monoclinic ScOF [P21/c] by DFT (r2SCAN) → mass density 3.87 g/cm^3, energy relative to the most stable decomposition products -28 meV/atom, cohesive energy E_c 6.66 eV per atom
orthorhombic GaZnAgTe₃ [C222₁, #20] by r2SCAN+rVV10 → mass density 5.89 g/cm^3, energy relative to the most stable decomposition products 8 meV/atom, cohesive energy E_c 2.94 eV per atom